{"formula": "Sr3CaH6F2", "sg": "F-43m", "xc": "HSEsol", "net magnetization [μB per atom]": 0.00}
{"formula": "α-tin selenide", "sg": "Pnma", "xc": "vdW-DF3-opt2", "net magnetization [μB per atom]": 0.00}
{"formula": "ZnSeF6", "sg": "P-1", "xc": "r2SCAN+rVV10", "net magnetization [μB per atom]": 0.00}
{"formula": "BaMn2O6", "sg": "P4/mmm", "xc": "r²SCAN", "net magnetization [μB per atom]": 0.00}
{"formula": "Ag2ScSbO5", "sg": "C2", "xc": "r2SCAN+rVV10", "net magnetization [μB per atom]": 0.00}
{"formula": "MnRh3Sb4", "sg": "P21", "xc": "r2SCAN+rVV10", "net magnetization [μB per atom]": 0.00}
{"formula": "TaMoCrC", "sg": "P4mm", "xc": "r²SCAN", "net magnetization [μB per atom]": 0.00}
{"formula": "ZnHfO3", "sg": "P21", "xc": "r²SCAN", "net magnetization [μB per atom]": 0.00}
{"formula": "InOsO4", "sg": "P21/c", "xc": "r²SCAN", "net magnetization [μB per atom]": 0.00}
{"formula": "Mg2NiP2", "sg": "Pmc21", "xc": "r2SCAN+rVV10", "net magnetization [μB per atom]": 0.00}
{"formula": "In2NbO5", "sg": "P63/mmc", "xc": "r²SCAN", "net magnetization [μB per atom]": 0.00}
{"formula": "SrW5Si", "sg": "I4/mmm", "xc": "r²SCAN", "net magnetization [μB per atom]": 0.00}
{"formula": "Si17As12", "sg": "F-43m", "xc": "HSE06", "net magnetization [μB per atom]": 0.00}
{"formula": "Ti2Pt3Ag", "sg": "Pmma", "xc": "r²SCAN", "net magnetization [μB per atom]": 0.00}
{"formula": "Al2CrO5", "sg": "Cmcm", "xc": "HSE06", "net magnetization [μB per atom]": 0.00}
{"formula": "TiGe3", "sg": "I4/mmm", "xc": "r²SCAN", "net magnetization [μB per atom]": 0.00}
{"formula": "IrAsO5", "sg": "P212121", "xc": "r2SCAN+rVV10", "net magnetization [μB per atom]": 0.00}
{"formula": "Ta7Si2N10", "sg": "P63/mmc", "xc": "r²SCAN", "remark": "the magnetic order is undecided", "net magnetization [μB per atom]": 0.03}
{"formula": "Bi2Mo2O7", "sg": "Fd-3m", "xc": "r2SCAN+rVV10", "net magnetization [μB per atom]": 0.36}
{"formula": "Ni3HfO5", "sg": "Pc", "xc": "r2SCAN+U", "net magnetization [μB per atom]": 0.00}
{"formula": "LaSbSe", "sg": "C2/m", "xc": "r2SCAN+rVV10", "net magnetization [μB per atom]": 0.00}
{"formula": "BeMnF6", "sg": "Imm2", "xc": "r²SCAN", "net magnetization [μB per atom]": 0.00}
{"formula": "Na2IrO4", "sg": "Pbca", "xc": "HSE06", "remark": "the magnetic order is undecided", "net magnetization [μB per atom]": 0.00}
{"formula": "MnScTiS4", "sg": "Imma", "xc": "r²SCAN", "remark": "the magnetic order is undecided", "net magnetization [μB per atom]": 0.57}
{"formula": "Mn2Rh2S5", "sg": "Pca21", "xc": "r2SCAN+U", "net magnetization [μB per atom]": 0.00}
{"formula": "InNbO3", "sg": "P-1", "xc": "r²SCAN", "remark": "the magnetic order is undecided", "net magnetization [μB per atom]": 0.05}
{"formula": "Cu3SiO4", "sg": "I-42m", "xc": "r2SCAN+U", "net magnetization [μB per atom]": 0.00}
{"formula": "AlB2-type zirconium diboride", "xc": "r²SCAN", "net magnetization [μB per atom]": 0.00}
{"formula": "InMo2N3", "sg": "R-3m", "xc": "r²SCAN", "net magnetization [μB per atom]": 0.00}
{"formula": "Zn2SnO3(CO3)", "sg": "P-1", "xc": "r2SCAN+rVV10", "net magnetization [μB per atom]": 0.00}
{"formula": "AgScIr2O6", "sg": "C2/m", "xc": "r²SCAN", "net magnetization [μB per atom]": 0.00}
{"formula": "KBi2ScTiOs2O12", "sg": "R3", "xc": "HSE06", "net magnetization [μB per atom]": 0.00}